Calculated properties

| Crystal | Theory | Minimum zone-centre optical phonon frequency over the two magnetic orderings [1/cm] | Spin-induced phonon frequency shift at the Gamma point [1/cm] |
|---|---|---|---|
| trirutile WCr2O6 | r2SCAN+U | 94 | 16 |